DFT results

formula; space group; case; method; result
monoclinic ZrSnSe4; P2/m, No. 10; 2D sheet, 2L; PBE+D3(BJ); DOS near EF (about ±0.2 eV) 0.231 states/eV per atom
Mg2ZnO3; Immm; (010) surface, 8.5 Å film; PBE; E_surf 0.78 J/m2
wurtzite aluminum antimonide(10-10) slab; -; thickness t = 15.1 Å; PBEsol; "mean nearest-neighbour (NN) spacing 2.648 Å; separation of the film's two opposite outermost atomic planes 13.14 Å; shortest interatomic distance 2.585 Å"
trigonal Zn6SSe5; P3m1, No. 156; neutral vacancy on the selenium sublattice (VSe) (site 5 of 5), calculated in a cell of 36 atoms; HSE06@PBE; "theoretical largest energy gap near the Fermi level 2.475 eV; theoretical E_LUMO − E_HOMO 2.475 eV"